DFT results

gas-phase abstraction Ru(cymene)(chd) + OH → Ru(cyclo[C(C(CH3)2)CHCHC(CH3)CHCH])(chd) + H2O, chd: 1,3-cyclohexadiene, cymene: p-cymene
functional: PBE0-D3(BJ)//ωB97X-D3(BJ)
remark: the same calculation in ωB97M-V missed its lab check on transition metals' reaction enthalpies
enthalpy of reaction at 298 K: -129.5 kJ mol⁻¹